Computed values

DFT-PBEsol predicts that tetragonal Ni₅Co₂Sn (space group I4/mmm) (at 2.5 GPa) has a theoretical bandgap of 0.00 eV.

AM05+U predicts that monoclinic Al₂Ti₂O₇ (space group C2/m) has a me* of 1.71 m0.